Simulation summary

With harmonic transition-state theory on r2SCAN+rVV10//rev-vdW-DF2, we obtain for the reaction Si2* → 2 Si* on Mo(110) (remark: the same calculation in rev-vdW-DF2 missed its lab check on barriers; the saddle is mainly another motion than the bond's breaking) a base-10 logarithm of the forward reaction rate constant in s⁻¹ at 200 °C of 4.1, a base-10 logarithm of the forward reaction rate constant in s⁻¹ at 300 °C of 5.6, a base-10 logarithm of the forward reaction rate constant in s⁻¹ at 400 °C of 6.7 and a log₁₀(k_−1/s⁻¹), reverse step, per site with θ = 1 for each reacting adsorbate, T = 300 °C of 6.5.
Calculations on the reaction MoF* → Mo* + F* on Mo/Si-terminated tetragonal MoSi2(110) with harmonic transition-state theory on RPBE//rev-vdW-DF2 yield a base-10 logarithm of the forward reaction rate constant in s⁻¹ at 200 °C of 0.3, a base-10 logarithm of the forward reaction rate constant in s⁻¹ at 300 °C of 2.4, a base-10 logarithm of the forward reaction rate constant in s⁻¹ at 400 °C of 3.9 and a log₁₀(k_−1/s⁻¹), reverse step, per site with θ = 1 for each reacting adsorbate, T = 300 °C of 11.0.
With harmonic transition-state theory on r2SCAN+rVV10//rev-vdW-DF2, we obtain for dissociation of adsorbed WOF4 into WF4* and O* on Si-terminated t-WSi2(112) (tetragonal) (remark: the same calculation in rev-vdW-DF2 missed its lab check on barriers; a lower path, on which other bonds change too, may exist; only an estimate, as no saddle converged) a base-10 logarithm of the forward reaction rate constant in s⁻¹ at 200 °C of -2.1, a base-10 logarithm of the forward reaction rate constant in s⁻¹ at 300 °C of 0.3, a base-10 logarithm of the forward reaction rate constant in s⁻¹ at 400 °C of 2.0 and a log10 of the reaction probability per incident gas molecule at 300 °C of -10.8.
Calculations on the reaction Al(CH3)Cl* → Al(CH3)* + Cl* on Cu(111) with harmonic transition-state theory on r2SCAN+rVV10//rev-vdW-DF2 (remark: the same calculation in rev-vdW-DF2 missed its lab check on barriers; the saddle has no imaginary mode on a rigid slab) yield a base-10 logarithm of the forward reaction rate constant in s⁻¹ at 200 °C of 10.3, a base-10 logarithm of the forward reaction rate constant in s⁻¹ at 300 °C of 10.7, a base-10 logarithm of the forward reaction rate constant in s⁻¹ at 400 °C of 10.9 and a log₁₀(k_−1/s⁻¹), reverse step, per site with θ = 1 for each reacting adsorbate, T = 300 °C of 11.4.
With harmonic transition-state theory on rev-vdW-DF2, we obtain for the surface reaction COOH_ads → CO_ads + OH_ads at the Al/Co-terminated (110) surface of CoAl (remark: this method missed its lab check on barriers) a base-10 logarithm of the forward reaction rate constant in s⁻¹ at 200 °C of 8.6, a base-10 logarithm of the forward reaction rate constant in s⁻¹ at 300 °C of 9.4, a base-10 logarithm of the forward reaction rate constant in s⁻¹ at 400 °C of 10.0 and a log₁₀(k_−1/s⁻¹), reverse step, per site with θ = 1 for each reacting adsorbate, T = 300 °C of -2.8.
Calculations on the surface reaction PF2* → PF* + F* on the Si-terminated MnP-type RhSi(011) surface (axes b < a < c) with harmonic transition-state theory on r2SCAN+rVV10//rev-vdW-DF2 (remark: the same calculation in rev-vdW-DF2 missed its lab check on barriers) yield a base-10 logarithm of the forward reaction rate constant in s⁻¹ at 200 °C of 8.7, a base-10 logarithm of the forward reaction rate constant in s⁻¹ at 300 °C of 9.4, a base-10 logarithm of the forward reaction rate constant in s⁻¹ at 400 °C of 9.9 and a log₁₀(k_−1/s⁻¹), reverse step, per site with θ = 1 for each reacting adsorbate, T = 300 °C of -0.2.
With harmonic transition-state theory on optB88-vdW//rev-vdW-DF2, we obtain for the surface reaction BF(ads) → B(ads) + F(ads) on Rh(111) (remark: the same calculation in rev-vdW-DF2 missed its lab check on barriers) a base-10 logarithm of the forward reaction rate constant in s⁻¹ at 200 °C of -14.4, a base-10 logarithm of the forward reaction rate constant in s⁻¹ at 300 °C of -9.6, a base-10 logarithm of the forward reaction rate constant in s⁻¹ at 400 °C of -6.3 and a log₁₀(k_−1/s⁻¹), reverse step, per site with θ = 1 for each reacting adsorbate, T = 300 °C of 7.9.
Calculations on the decomposition of adsorbed Ru(acac)(CO)2 to adsorbed Ru(CO)2 and adsorbed acetylacetonate on the (0001) surface of ruthenium (acac: acetylacetonate) with harmonic transition-state theory on rev-vdW-DF2 (remark: this method missed its lab check on barriers) yield a base-10 logarithm of the forward reaction rate constant in s⁻¹ at 200 °C of 4.8, a base-10 logarithm of the forward reaction rate constant in s⁻¹ at 300 °C of 6.5, a base-10 logarithm of the forward reaction rate constant in s⁻¹ at 400 °C of 7.7 and a log₁₀(k_−1/s⁻¹), reverse step, per site with θ = 1 for each reacting adsorbate, T = 300 °C of 7.5.
Calculations on the reaction B2* → 2 B* on Al-terminated RuAl(100) with harmonic transition-state theory on RPBE//rev-vdW-DF2 (remark: the saddle has no imaginary mode on a rigid slab) yield a base-10 logarithm of the forward reaction rate constant in s⁻¹ at 200 °C of 1.5, a base-10 logarithm of the forward reaction rate constant in s⁻¹ at 300 °C of 3.6 and a base-10 logarithm of the forward reaction rate constant in s⁻¹ at 400 °C of 5.1.
Calculations on the elementary step OBO* + * → BO* + O* on Ir(211) with harmonic transition-state theory on rev-vdW-DF2 (remark: this method missed its lab check on barriers; the barrier may be too low, as DFT didn't follow the whole path) yield a base-10 logarithm of the forward reaction rate constant in s⁻¹ at 200 °C of 1.1, a base-10 logarithm of the forward reaction rate constant in s⁻¹ at 300 °C of 3.1, a base-10 logarithm of the forward reaction rate constant in s⁻¹ at 400 °C of 4.4 and a log₁₀(k_−1/s⁻¹), reverse step, per site with θ = 1 for each reacting adsorbate, T = 300 °C of 5.3.
With harmonic transition-state theory on optB88-vdW//rev-vdW-DF2, we obtain for the reaction Ir(Me-amd)(CO)* → Ir(Me-amd)* + CO* on Al/Ir-terminated IrAl(110) (Me-amd: N,N'-dimethylacetamidinate) (remark: the same calculation in rev-vdW-DF2 missed its lab check on barriers) a base-10 logarithm of the forward reaction rate constant in s⁻¹ at 200 °C of 0.6, a base-10 logarithm of the forward reaction rate constant in s⁻¹ at 300 °C of 2.7, a base-10 logarithm of the forward reaction rate constant in s⁻¹ at 400 °C of 4.2 and a log₁₀(k_−1/s⁻¹), reverse step, per site with θ = 1 for each reacting adsorbate, T = 300 °C of 4.1.
With harmonic transition-state theory on rev-vdW-DF2, we obtain for the surface reaction Al(CH3CH(CH2)CH3)3I(ads) + TaI4(ads) → Al(CH3CH(CH2)CH3)2I(ads) + Ta(CH3CH(CH2)CH3)I4(ads) on Al3Ta(110) with Al termination (remark: this method missed its lab check on barriers; a lower path, on which other bonds change too, may exist; further bonds break past the saddle) a 200 °C forward rate constant per site at unit coverages, log10(k/s⁻¹) of -13.7, a 300 °C forward rate constant per site at unit coverages, log10(k/s⁻¹) of -9.2, a 400 °C forward rate constant per site at unit coverages, log10(k/s⁻¹) of -6.0 and a log₁₀(k_−1/s⁻¹), reverse step, per site with θ = 1 for each reacting adsorbate, T = 300 °C of -2.1.